Calculated properties

α-cristobalite SiO₂(101) with a single-silanol density of 4.9 nm⁻², reaction O-SiH2Me* + NH3 → O-SiHMe(NH2)* + H2 (co-reactant's ligand exchange; following O-H* + SiH3Me → O-SiH2Me* + H2; the grafted Si is bonded to one O of the surface), A_cell = 1.63 nm² | HSE06-D3(BJ)//r2SCAN+rVV10 with a CCSD(T) cluster correction (remark: not checked against measurements) | adsorption energy before reaction (negative if bound) -0.67 eV | reaction energy (from the separated reactants to the separated products) -0.84 eV | reaction energy (from the separated reactants to the adsorbed products, before desorption) -0.91 eV | desorption energy of the gaseous product 0.06 eV
Si(111)-2×2, clean, adatom-terminated, reaction Si3H8(g) → SiH(SiH3)2* + H* (dissociative adsorption; SiH(SiH3)2 goes to the Si adatom and H to the Si rest atom) at an adatom and the nearest rest atom (bare Si and bare Si), A_cell = 1.54 nm² | RPBE//r2SCAN+rVV10 (remark: not checked against measurements) | adsorption energy before reaction (negative if bound) 0.23 eV | reaction energy (from the separated reactants to the product) -1.41 eV
(2×1)-reconstructed Ge(100) surface with each dimer atom capped by a single H, etch step (*Ge)2Ge(OH)2 + HF(g) → (*Ge)GeF(OH)2 + *GeH (HF breaking the Ge-Ge back bond; once the site has reacted with 1 H2O), A_cell = 1.28 nm² | HSE06-D3(BJ)//r2SCAN+rVV10 (remark: not checked against measurements) | adsorption energy before reaction (negative if bound) -0.53 eV | reaction energy (from the separated reactants to the product) 0.00 eV